[DFT-PBEsol] HgPbSe4Sn2 (P2/m): N(E) within ~0.4 eV of EF = 0.303 states/eV per atom
[optB88-vdW] CdO (Fm-3m): N(E) within ~0.4 eV of EF = 0.321 states/eV per atom, polycrystalline shear modulus in the Voigt-Reuss-Hill approximation = 59.01 GPa, E_VRH = 156.4 GPa, Hill-averaged Poisson ratio = 0.326, longitudinal sound speed in the polycrystalline material = 5.324 km s⁻¹, polycrystalline transverse sound velocity = 2.708 km s⁻¹